According to r²SCAN, the point defect Cu(Zr) in triclinic HfO4Zr [P-1] (ordered alloy) has a nearest-neighbour Cu–O distance, charge state +3 of 1.79 Å, a displacement of Cu from the lattice site in charge state +3 of 0.89 Å, a nearest-neighbour Cu–O distance, charge state +2 of 1.80 Å, a displacement of Cu from the lattice site in charge state +2 of 0.67 Å, a nearest-neighbour Cu–O distance, charge state +1 of 1.81 Å and a displacement of Cu from the lattice site in charge state +1 of 0.66 Å.
According to DD-RSH-CAM, Cu on Zr's site in ZrO2 [Pca21] has a nearest-neighbour Cu–O distance, charge state +4 of 1.78 Å, a displacement of Cu from the lattice site in charge state +4 of 1.10 Å, a nearest-neighbour Cu–O distance, charge state +3 of 1.85 Å, a displacement of Cu from the lattice site in charge state +3 of 0.96 Å, a nearest-neighbour Cu–O distance, charge state +1 of 1.88 Å and a displacement of Cu from the lattice site in charge state +1 of 0.49 Å.